Computed values

| formula | symmetry | method | bulk modulus [GPa] |
|---|---|---|---|
| CuAlTiS4 | Imma | DFT (r2SCAN) | 97 |
| vanadium silicide (V$_{5}$Si) | Cmmm | DFT (r2SCAN) | 201 |
| intermetallic YZrRu$_{2}$ | P4/mmm | DFT (r2SCAN) | 153 |
| monoclinic praseodymium aluminum borate | - | DFT (r2SCAN) | 197 |
| ordered Ba$_{0.2}$Sr$_{0.8}$O | C2/m | DFT (r2SCAN) | 88 |
| Pd3Au2Al | Cmmm | DFT (r2SCAN) | 167 |
| La$_{3}$SeS$_{3}$ | R$\bar{3}$ | r2SCAN+rVV10 | 70 |
| barium iridium gallium phosphide (BaIr$_{2}$GaP) | I4mm | DFT (r2SCAN) | 80 |